{"compound": "dissociation step Mo(NH₃)F₂(ad) → MoF₂(ad) + NH₃(ad) on β-Mo₂N(001) with mixed Mo/N termination", "method": "harmonic transition-state theory on RPBE//rev-vdW-DF2", "log10 of the rate constant of the forward reaction in s⁻¹ at 200 °C": 5.1, "log10 of the rate constant of the forward reaction in s⁻¹ at 300 °C": 6.4, "log10 of the rate constant of the forward reaction in s⁻¹ at 400 °C": 7.3}
{"compound": "NBN* → BN* + N* on Rh(211)", "method": "harmonic transition-state theory on optB88-vdW//rev-vdW-DF2", "remark": "the same calculation in rev-vdW-DF2 missed its lab check on barriers; the barrier may be too low, as DFT didn't follow the whole path", "log10 of the rate constant of the forward reaction in s⁻¹ at 200 °C": 6.0, "log10 of the rate constant of the forward reaction in s⁻¹ at 300 °C": 7.2, "log10 of the rate constant of the forward reaction in s⁻¹ at 400 °C": 8.1, "log10 of the reverse rate coefficient in s⁻¹ per surface site at 300 °C, for unit coverages of the reacting species": 2.6}
{"compound": "CH₃CH₂CH₂C* → CH₂CH₂CH₂C* + H* on Ir(111)", "method": "harmonic transition-state theory on optB88-vdW//rev-vdW-DF2", "remark": "the same calculation in rev-vdW-DF2 missed its lab check on barriers", "log10 of the rate constant of the forward reaction in s⁻¹ at 200 °C": 5.0, "log10 of the rate constant of the forward reaction in s⁻¹ at 300 °C": 6.2, "log10 of the rate constant of the forward reaction in s⁻¹ at 400 °C": 7.1, "log10 of the reverse rate coefficient in s⁻¹ per surface site at 300 °C, for unit coverages of the reacting species": 6.5}
{"compound": "loss of one H atom from adsorbed CHNH to the N/Ti-terminated TiN(100) surface, leaving CNH* and H*", "method": "harmonic transition-state theory on RPBE//rev-vdW-DF2", "log10 of the rate constant of the forward reaction in s⁻¹ at 200 °C": -3.3, "log10 of the rate constant of the forward reaction in s⁻¹ at 300 °C": -0.5, "log10 of the rate constant of the forward reaction in s⁻¹ at 400 °C": 1.5, "log10 of the reverse rate coefficient in s⁻¹ per surface site at 300 °C, for unit coverages of the reacting species": 10.3}
{"compound": "BH₂OC(CH₃)(CHC(CH₃)(O))* → BHOC(CH₃)(CHC(CH₃)(O))* + H* on Ru(101̄1)", "method": "harmonic transition-state theory on RPBE//rev-vdW-DF2", "remark": "further bonds break past the saddle", "log10 of the rate constant of the forward reaction in s⁻¹ at 200 °C": 13.0, "log10 of the rate constant of the forward reaction in s⁻¹ at 300 °C": 13.1, "log10 of the rate constant of the forward reaction in s⁻¹ at 400 °C": 13.1, "log10 of the reverse rate coefficient in s⁻¹ per surface site at 300 °C, for unit coverages of the reacting species": 10.7, "log10 of the reaction probability per gas-surface collision at 300 °C": 0.0}
{"compound": "elementary step *BOC(CH₃)(CHC(CH₃)(O)) → *acac + *B over Ni(111)", "system": "acac: acetylacetonate", "method": "harmonic transition-state theory on r2SCAN+rVV10//rev-vdW-DF2", "remark": "the same calculation in rev-vdW-DF2 missed its lab check on barriers", "log10 of the rate constant of the forward reaction in s⁻¹ at 200 °C": -4.1, "log10 of the rate constant of the forward reaction in s⁻¹ at 300 °C": -1.1, "log10 of the rate constant of the forward reaction in s⁻¹ at 400 °C": 1.1, "log10 of the reverse rate coefficient in s⁻¹ per surface site at 300 °C, for unit coverages of the reacting species": 5.9}
{"compound": "loss of one H atom from adsorbed SiHCl₃ to the Co/Si-terminated CoSi(100) surface, leaving SiCl₃* and H*", "method": "harmonic transition-state theory on RPBE//rev-vdW-DF2", "remark": "a pose with a barely broken bond is lower; it probably has a faster way to split; an earlier saddle may be higher; further bonds break past the saddle", "log10 of the rate constant of the forward reaction in s⁻¹ at 200 °C": 12.9, "log10 of the rate constant of the forward reaction in s⁻¹ at 300 °C": 12.9, "log10 of the rate constant of the forward reaction in s⁻¹ at 400 °C": 12.9}
{"compound": "the reaction SiCl2N(C(CH3)(NCH3))(CH3)* → SiClN(C(CH3)(NCH3))(CH3)* + Cl* on Si-terminated MnP-type RhSi(011) (axes b < a < c)", "method": "harmonic transition-state theory on RPBE//rev-vdW-DF2", "log10 of the rate constant of the forward reaction in s⁻¹ at 200 °C": 11.8, "log10 of the rate constant of the forward reaction in s⁻¹ at 300 °C": 11.9, "log10 of the rate constant of the forward reaction in s⁻¹ at 400 °C": 12.0, "log10 of the reverse rate coefficient in s⁻¹ per surface site at 300 °C, for unit coverages of the reacting species": 4.7}
{"compound": "reaction TiCpCl2* → TiCl2* + (Cp)* on Al-terminated γ-TiAl(110)", "method": "harmonic transition-state theory on optB88-vdW//rev-vdW-DF2", "remark": "the same calculation in rev-vdW-DF2 missed its lab check on barriers", "log10 of the rate constant of the forward reaction in s⁻¹ at 200 °C": -0.5, "log10 of the rate constant of the forward reaction in s⁻¹ at 300 °C": 2.0, "log10 of the rate constant of the forward reaction in s⁻¹ at 400 °C": 3.7, "log10 of the reverse rate coefficient in s⁻¹ per surface site at 300 °C, for unit coverages of the reacting species": 7.6}
{"compound": "AlClI₂* → AlI₂* + Cl* on the Al-terminated Al₃Ta(110) surface", "method": "harmonic transition-state theory on RPBE//rev-vdW-DF2", "remark": "no saddle was found on the path", "log10 of the rate constant of the forward reaction in s⁻¹ at 200 °C": 10.3, "log10 of the rate constant of the forward reaction in s⁻¹ at 300 °C": 11.0, "log10 of the rate constant of the forward reaction in s⁻¹ at 400 °C": 11.4, "log10 of the reverse rate coefficient in s⁻¹ per surface site at 300 °C, for unit coverages of the reacting species": 13.1, "log10 of the reaction probability per gas-surface collision at 300 °C": 0.0}
{"compound": "the reaction CH2C(CH)NC(CH3)NC(CH2)CH2* → CH2C(CH2)NC(CH3)NCCH2* + CH* on Ni-terminated δ-Ni2Si(100) (axes b < a < c)", "method": "harmonic transition-state theory on r2SCAN+rVV10//rev-vdW-DF2", "remark": "the same calculation in rev-vdW-DF2 missed its lab check on barriers", "log10 of the rate constant of the forward reaction in s⁻¹ at 200 °C": -1.9, "log10 of the rate constant of the forward reaction in s⁻¹ at 300 °C": 0.8, "log10 of the rate constant of the forward reaction in s⁻¹ at 400 °C": 2.7, "log10 of the reverse rate coefficient in s⁻¹ per surface site at 300 °C, for unit coverages of the reacting species": 7.2}
{"compound": "the reaction MoCp(CO)2(NO)* → Mo(cyclo[CCHCHCHCH])(CO)2(NO)* + H* on Mo(111)", "method": "harmonic transition-state theory on r2SCAN+rVV10//rev-vdW-DF2", "remark": "the same calculation in rev-vdW-DF2 missed its lab check on barriers; the barrier may be too low, as DFT didn't follow the whole path; it probably has a faster way to split", "log10 of the rate constant of the forward reaction in s⁻¹ at 200 °C": 3.6, "log10 of the rate constant of the forward reaction in s⁻¹ at 300 °C": 5.4, "log10 of the rate constant of the forward reaction in s⁻¹ at 400 °C": 6.7, "log10 of the reverse rate coefficient in s⁻¹ per surface site at 300 °C, for unit coverages of the reacting species": 8.9, "log10 of the reaction probability per gas-surface collision at 300 °C": 0.0}
{"compound": "CH₃N(CH₂)CHCN(CH₃)CH₃* + O* -> CH₃N(CH)CHCN(CH₃)CH₃* + OH* on Co (0001)", "method": "harmonic transition-state theory on optB88-vdW//rev-vdW-DF2", "remark": "the same calculation in rev-vdW-DF2 missed its lab check on barriers", "lg(kf/s⁻¹) at 200 °C, site-normalised, unit coverages": 0.3, "lg(kf/s⁻¹) at 300 °C, site-normalised, unit coverages": 2.5, "lg(kf/s⁻¹) at 400 °C, site-normalised, unit coverages": 4.0, "log10 of the reverse rate coefficient in s⁻¹ per surface site at 300 °C, for unit coverages of the reacting species": 4.4}
{"compound": "CH₃C(CH)N* → CH₃CCH* + N* on the Si-terminated Mo₃Si(110) surface", "method": "harmonic transition-state theory on rev-vdW-DF2", "remark": "this method missed its lab check on barriers", "log10 of the rate constant of the forward reaction in s⁻¹ at 200 °C": -0.8, "log10 of the rate constant of the forward reaction in s⁻¹ at 300 °C": 1.7, "log10 of the rate constant of the forward reaction in s⁻¹ at 400 °C": 3.4, "log10 of the reverse rate coefficient in s⁻¹ per surface site at 300 °C, for unit coverages of the reacting species": 7.5}
{"compound": "reaction cyclo[CH2CH2CH2CH2CHCH]* → cyclo[CH2CH2CH2CHCHCH]* + H* on Si-terminated C49-TiSi2(021) (axes a < c < b)", "method": "harmonic transition-state theory on optB88-vdW//rev-vdW-DF2", "remark": "the same calculation in rev-vdW-DF2 missed its lab check on barriers", "log10 of the rate constant of the forward reaction in s⁻¹ at 200 °C": 3.5, "log10 of the rate constant of the forward reaction in s⁻¹ at 300 °C": 5.3, "log10 of the rate constant of the forward reaction in s⁻¹ at 400 °C": 6.5, "log10 of the reaction probability per gas-surface collision at 300 °C": -2.8}
{"compound": "CH₃Cl* → CH₃* + Cl* step on the Si-terminated PtSi(011) slab (axes b < a < c)", "method": "harmonic transition-state theory on RPBE//rev-vdW-DF2", "remark": "the reactant is unbound in this method, so this means little", "log10 of the rate constant of the forward reaction in s⁻¹ at 200 °C": 6.3, "log10 of the rate constant of the forward reaction in s⁻¹ at 300 °C": 7.4, "log10 of the rate constant of the forward reaction in s⁻¹ at 400 °C": 8.1}